Calculated properties

tetragonal Ta-Nb-In compound Ta5NbIn2 (I4/mmm, no. 139) by vdW-DF-cx (remark: doubtful: it includes the strain energy of another functional's geometry) → mixing enthalpy with respect to P4/mmm Ta3In and P4/mmm Nb3In 4.904 meV per atom